Crystal, Space group, Functional, Volume per atom [A^3/atom]
monoclinic Ca8MgPd2, C2/m, r²SCAN, 32.8